First-principles data

- MgNi₃Si₂ (space group P6/mmm, no. 191): r2SCAN meta-GGA principal component of the electric field gradient at the magnesium site 0.14 ×10²¹ V/m², Mg quadrupolar asymmetry parameter ηQ 0.00, Mg quadrupolar coupling magnitude 0.696 MHz, Mg NQR frequency ν_NQR (highest line) 0.209 MHz, principal component of the electric field gradient at the nickel site 3.69 ×10²¹ V/m², Ni quadrupolar asymmetry parameter ηQ 0.05